Computed values

compound; symmetry; case; method; remark; highest optical phonon frequency at Γ [cm⁻¹]
Cd₅SSe₃Te; R3m, No. 160; at a pressure of 2 GPa; HSE06 hybrid DFT; without LO-TO splitting; 289
VBiO₅; C2/c, No. 15; ε_biax = -0.75% in the (001) plane; r2SCAN meta-GGA; without LO-TO splitting; 903
NiAs-type ScTe; P6₃/mmc, No. 194; +3% axial strain along [112̄0] at fixed cross-section; HSE06 hybrid DFT; without LO-TO splitting; 204
K₃AgTe; P6₃/m, No. 176; -; r2SCAN meta-GGA; without LO-TO splitting; 216
W₈Hg; I4/mmm, No. 139; ε_[001] = +1.2%, uniaxial; r2SCAN meta-GGA; without LO-TO splitting; 213
Ti₂CuAl₃; R3̄m, No. 166; -; DFT (PBEsol); without LO-TO splitting; 541
BaSrCuSb₂; Cmc2₁, No. 36; -; r2SCAN meta-GGA; without LO-TO splitting; 158
MgAuZn2Se4; I-42m; +1.2% biaxial strain in the (001) plane; DFT (PBEsol); without LO-TO splitting; 280
CaPtCu₂; R3m, No. 160; keeping the CaNiCu₂ lattice; r2SCAN meta-GGA; without LO-TO splitting; 285
HgGeSb₂; R3̄m, No. 166; -; PET-OMat-S (machine-learned potential); without LO-TO splitting; 134
TiGe3C4; P3m1; -; GFN1-xTB (tight binding); without LO-TO splitting; 744
Ba₂Cu₃AgO₄; C2/m, No. 12; ε_[010] = -1%, uniaxial; DFT (PBEsol); without LO-TO splitting; 619